First-principles data

Σ3 (110) twist grain boundary in bcc W / r2SCAN / radius of the largest sphere that contains no nucleus 1.96 Å
polar orthorhombic (Pca21) HfO2 with Y on 6.25% of the cation sites and F on 3.12% of the anion sites, stress-free, one quasi-random Hf30Y2O62F2 cell / LDA (remark: not checked against measurements) / tr(ε<sub>∞</sub>)/3 5.04
gas-phase reaction Sc(NEtMe)3 + H2O → Sc(NEtMe)2(OH) + HNEtMe / ωB97M-V//PBE0-D3(BJ) (remark: not checked against measurements) / reaction enthalpy ΔH<sub>r</sub> at T = 298 K -72.4 kJ mol⁻¹ / reaction Gibbs energy, Δ<sub>r</sub>G, at T = 298 K and p = 1 bar -87 kJ mol⁻¹ / reaction Gibbs energy, Δ<sub>r</sub>G, at T = 500 K and p = 1 bar -98 kJ mol⁻¹ / reaction Gibbs energy, Δ<sub>r</sub>G, at T = 700 K and p = 1 bar -109 kJ mol⁻¹
diamond cubic Si (Fd-3m), Al on Si's site next to interstitial Fe, charge +1, spin 2, about Cs symmetry, nucleus: Si with 4 Si at 2.36 to 2.40 Å and 1 Fe at 2.90 Å, 2.9 Å from the atom with the most spin, mean of 2 alike / HSE06 (remark: the isotropic part lacks core polarization) / ²⁹Si HFC A<sub>xx</sub> (principal value of smallest magnitude) -4.96 MHz / intermediate-magnitude principal value of the ²⁹Si hyperfine tensor -5.20 MHz / largest-magnitude principal component of A(²⁹Si) -6.80 MHz
gas-phase dissociative ionization e⁻ + RuCpCl(CO) → RuCl(CO) + Cp⁺ + 2 e⁻ / ωB97M-V//ωB97X-D3(BJ) (remark: not checked against measurements; a ground state's spin is unsure) / 0 K thermochemical limit for the reaction 12.36 eV
the reaction cyclo[CCCH2CH2CCCH2CH]* + O* → cyclo[CCCH2CH2CCCHCH]* + OH* on Ru(0001) / optB88-vdW//rev-vdW-DF2 (remark: not checked against measurements) / ΔE<sub>rxn</sub> (species adsorbed separately) 0.45 eV
hexagonal Al<sub>0.75</sub>Sc<sub>0.25</sub>N (layered, basal planes fixed flat) with 12.5% Be cation-site occupancy and a compensating N-site vacancy fraction of 4.17%, stress-free, one quasi-random Al30Sc12Be6N46 cell / PBEsol (remark: not checked against measurements) / a-axis length 3.377 Å / cell length c 4.207 Å
gaseous Mo(CO)5(PH3), name: pentacarbonyl(phosphine)molybdenum / ωB97M-V//ωB97X-D3(BJ) (remark: the ion is at best metastable) / root-mean-square (RMS) radius of the orbital occupied by the extra electron in the geometry-optimized anion 3.1 Å
wurtzite ZnO (P63mc), interstitial N, charge +1, spin 1, about Cs symmetry, nucleus: O with 4 Zn at 1.93 to 1.98 Å, 2.95 Å from the atom with the most spin, mean of 2 alike / HSE06 / ¹⁷O isotropic hyperfine coupling constant -5.54 MHz / anisotropic ¹⁷O hyperfine coupling constant b (A∥ = a + 2b) -2.30 MHz / e²qQ/h for ¹⁷O -0.86 MHz / η 0.74 / Voronoi spin population of the atom 0.025 electrons / PAW-sphere s spin population of the atom 0.001 electrons
a-In–Ga–Zn–O with cation ratio In:Ga:Zn = 5:1:3, O atom (neighbours Zn at 1.96 Å (which has 4 O), In at 2.04 Å (5 O), In at 2.15 Å (5 O), In at 2.41 Å (6 O)), defect-free, quenched sample 4, 1 eV broadening, energy scale calibrated to ZnO's measured peak / r2SCAN with a full core hole (remark: such values missed their lab check; a learned potential made the glass) / rising-edge energy at 0.25 Mb in the O K-edge absorption spectrum 531.21 eV / centroid energy of the O K-edge absorption spectrum between 528 and 548 eV 538.30 eV / O K-edge XANES peak energy (peak 1 of 2) 534.1 eV / O K-edge XAS peak position (peak 2 of 2) 539.8 eV
polar orthorhombic (Pca21) HfO2 with Ce on 6.25% of the cation sites, with the dopants filling adjacent cation planes in turn, normal to the polar phase's c axis, stress-free, Hf30Ce2O64 cell / LDA (remark: not checked against measurements) / Hill average of the bulk modulus, K<sub>H</sub> 234 GPa / shear modulus (Voigt–Reuss–Hill average) 114 GPa
clean Cu(111), surface Cu atom (bonded to 9 Cu, and to Hf of the adsorbate; 0.3 Å below the adsorbate-free surface's top heavy atom) beside intact adsorbed HfBr4, coverage 1.14 per nm² / RPBE ΔSCF on r2SCAN+rVV10 geometries (remark: its lab check passed, but had no case like this) / Cu 2p3/2 core-electron binding energy (CEBE) from E<sub>F</sub> on a scale anchored to one measured line 933.35 eV / XPS chemical shift of Cu 2p3/2 from the substrate component 0.54 eV
amorphous InGaZnO4, In atom (bonded to 5 O; 3.19 Å from the defect) at interstitial H (charge -1; as H on metal; nearest metals Zn at 1.7 Å, In at 1.8 Å, Ga at 2.9 Å, Zn at 3.0 Å and In at 3.2 Å) / r2SCAN (remark: not checked against measurements; a learned potential made the glass; usually not the lowest form at this charge; includes a lasting rearrangement of the glass; without the cell's charged background, about 0.2 eV higher per unit of positive charge; with the core hole its sign may differ) / initial-state In 1s core-level shift (CLS) from the mean In binding energy in the defect-free film 0.58 eV / initial-state In 1s core-level binding energy shift relative to the same atom in the defect-free structure -0.24 eV
CH<sub>3</sub>NC(CH<sub>2</sub>)NCH<sub>2</sub>(a) → CH<sub>3</sub>NC(CH<sub>2</sub>)N(a) + CH<sub>2</sub>(a) at the Si-terminated NiSi<sub>2</sub>(111) surface / rev-vdW-DF2 (remark: not checked against measurements) / ΔE<sub>rxn</sub> (species adsorbed separately) 0.12 eV
dangling bond on an As atom back-bonded to one As, one Ga and one In, near the interface between Al<sub>2</sub>O<sub>3</sub> and In<sub>0.5</sub>Ga<sub>0.5</sub>As(001) terminated by As, 0.9 Å into the In0.5Ga0.5As from interface 1, the upper As-terminated (001) face of In0.5Ga0.5As against Al2O3 / HISS (remark: one site in one model; the carrier is trapped on other atoms nearby; the same calculation in HSE06 failed its lab check on Si and SiC) / Hubbard U of the defect level, U_eff, with q = 0 as the middle charge state 0.59 eV
an antiparallel bilayer of ZrSe2 in AbC AcB stacking, at +2% biaxial strain, sites lettered from the bottom, anions in capitals / HSE06 on r2SCAN+rVV10 geometries (remark: not checked against measurements) / valence-band maximum (VBM) at Γ vs. vacuum above the slab -6.318 eV / layer 1 contribution to the VBM (layers counted from the bottom) 67 % / layer 2 contribution to the VBM (layers counted from the bottom) 33 % / M-point conduction-band minimum (CBM) measured from the upper-surface vacuum level -4.931 eV / projected weight of the lowest-energy conduction band state on layer 1 from the bottom 13 % / projected weight of the lowest-energy conduction band state on layer 2 from the bottom 87 %
diamond-cubic Ge (Fd-3m), B on Ge's site, charge -1, no free-carrier scattering, 1e20 defects/cm³, 300 K, relaxation-time approximation / r2SCAN + T-matrix and Boltzmann transport (remark: this method missed its lab check on dopants that give free carriers) / ν at 50% cumulative κ<sub>L</sub> 1.3 THz / phonon mean-free-path threshold below which 50% of heat conduction occurs 570 nm
cerium-doped Hf<sub>0.5</sub>Zr<sub>0.5</sub>O<sub>2</sub>, orthorhombic, space group Pbcn (No. 60), 6.25% cation-site doping, clamped to the polar phase's (111) plane at +2% biaxial strain, in its own lowest orientation, one quasi-random Hf15Zr15Ce2O64 cell / r2SCAN+rVV10 (remark: not checked against measurements) / total energy difference with respect to the Pca2_1 ferroelectric film 61.5 meV per formula unit
lone Au atom on a substrate-free pristine 1T-HfSe<sub>2</sub> single layer, where it lands / r2SCAN+rVV10 (remark: this method missed its lab check) / perpendicular distance from the mid-plane of the sheet 1.83 Å
Ir(CO)(ads) → Ir(ads) + CO(ads) on Ir(111) / optB88-vdW//rev-vdW-DF2 (remark: the same calculation in rev-vdW-DF2 missed its lab check) / barrier height from the adsorbed reactant to the transition state 0.52 eV
a free-standing (001) film of 8 cation layers cut from polar orthorhombic (Pca21) Hf0.5Zr0.5O2, polar axis c, Hf and Zr in alternate planes, with 1 × (OH⁻ added on the positive face and H⁺ added on the negative face) per 26 Å² cell / r2SCAN+rVV10 (remark: not checked against measurements; sensitive to the arrangement of H; the k-mesh can miss a band edge) / ionisation potential at the positive polar surface 6.63 eV / ionization potential (IP) of the negative polar face 6.35 eV / electron affinity of the positive polar surface 2.69 eV / EA (negative polar face) 2.40 eV / calculated E<sub>gap</sub> (counting any surface states) 3.94 eV
CaPt5 (P6/mmm), (10-11) top surface, current along [-12-10], single crystal with fully diffuse surfaces / r2SCAN + a Boltzmann size-effect model (remark: not checked against measurements; its bulk resistivity comes from a calculation that missed its lab check) / ρ<sub>film</sub> (5 nm, 295 K) 33.4 μΩ cm / ρ<sub>film</sub> (10 nm, 295 K) 27.0 μΩ cm / ρ<sub>film</sub> (20 nm, 295 K) 23.6 μΩ cm
a-In–Ga–Zn–O with cation ratio In:Ga:Zn = 10:1:1, O atom (bonded to 4 In; 2.66 Å from the defect) (the higher in coupling of 2 such) at an O vacancy holding one H (charge -1; as H on metal; the missing O was bonded to 4 In; nearest metals In at 1.7 Å, In at 1.9 Å, In at 2.2 Å, In at 3.1 Å and In at 3.7 Å) / r2SCAN (remark: such values missed their lab check; a learned potential made the glass; it may ionize in a larger cell; metals trap two of the electrons, and in HSE06 such forms are almost never as stable as charge +1) / ¹⁷O C_Q 2.62 MHz / quadrupole asymmetry parameter η 0.38
hexagonal AlN (layered, sheets fixed flat) with an average B cation-site occupancy of 16.7% and the dopants limited to every second layer perpendicular to c, stress-free, Al40B8N48 cell / r2SCAN+rVV10 (remark: not checked against measurements) / energy relative to the wurtzite phase 312.4 meV per formula unit